Simulation summary

Crystal, System, Theory, Remark, Result
non-crystalline Ga-Zn oxide of metal composition Ga:Zn = 5:1, "H atom (of a hydroxyl; nearest O at 0.973 and 2.38 Å; its O has Ga at 1.99 Å (which has 5 O), Zn at 2.07 Å (5 O), Zn at 2.16 Å (3 O)) at interstitial H (charge -1; as a hydroxyl; nearest metals Zn at 2.5 Å, Ga at 2.5 Å, Zn at 2.6 Å, Ga at 2.8 Å and Ga at 3.0 Å)", DFT (r2SCAN), "such values missed their lab check, which had only other elements; a learned potential made the glass; metals trap two of the electrons", C_Q (e²qQ/h) of ²H 0.275 MHz; quadrupole asymmetry parameter η 0.02
dissociation SiH2I2* → SiHI2* + H* on the Ni-terminated δ-Ni2Si(100) surface (axis setting b < a < c) precovered with 22.9 Ni atoms per nm², slab cell with a surface area of 1.05 nm², rev-vdW-DF2, this method missed its lab check on clean surfaces' barriers; an adsorbed state may be short-lived; the saddle is mainly another motion than the bond's breaking; further bonds break past the saddle, "E_a,rev (from separately adsorbed products) 1.81 eV"